| Formula | Space group | Case | Functional | Remark | Result |
|---|---|---|---|---|---|
| Nb₂Fe | I4/mcm | - | HISS | - | density of states within about 0.4 eV of the Fermi level 0.691 states/eV per atom |
| ordered Hf₀.₅Ti₀.₅Zn | Fm3̄m | v_Zn× center, 32-atom cell, from the pure elements | r2SCAN+SOC | - | formation energy 1.96 eV |
| Pt₂Si | P6̄2m | - | optB86b-vdW | doubtful | density of states within about 0.4 eV of the Fermi level 0.230 states/eV per atom |
| Y₃Sc₂InN₆ | C2/m | - | LDA | - | hole mass (harmonic mean over directions) 0.439 m_e |
| (112̄0)-oriented ZnAlSbTe surface | R3m | 4.3 Å film | HSE | - | surface energy 0.37 J/m2 |
| (101̄1)-oriented MgGeO₃ ilmenite surface | - | 4.1 Å film | GGA-PBEsol | - | surface energy 1.20 J/m2 |
| (110)-oriented Sr₂RuH₆ surface | Fm3̄m | 10.6 Å film | GGA-PBEsol | - | ionization potential 3.93 eV |
| (100)-oriented IrAsTe surface | Pmn2₁ | 5.9 Å film | HSE | - | electron affinity 4.85 eV |